LiTiTe2 (P-3m1) by revTPSS → total magnetic moment per atom 0.2 Bohr magnetons per atom
MnSrSbF (P4/nmm, tetragonal) by PBEsol → total magnetic moment per atom 0.0 Bohr magnetons per atom
Al₃Fe₂Cr (R32, rhombohedral) by PBE → total magnetic moment per atom 0.0 Bohr magnetons per atom
CoRbP₃O₉ (P6̄c2, hexagonal) by PBE+U → total magnetic moment per atom 0.0 Bohr magnetons per atom
PdPtMn₂ (Pmmm, orthorhombic) by LDA → total magnetic moment per atom 0.0 Bohr magnetons per atom
TiF₃ (titanium trifluoride), freestanding sheet, under an in-plane biaxial strain of +1% by HSEsol → total magnetic moment per atom 0.2 Bohr magnetons per atom
MnCoSr₂O₅ (P4/mmm, tetragonal), +2.4% strain along [001], no Poisson relaxation by BLYP → total magnetic moment per atom 0.6 Bohr magnetons per atom
CrLi₅Na₃O₆ (P6₃cm, hexagonal) by PBE+U → total magnetic moment per atom 0.1 Bohr magnetons per atom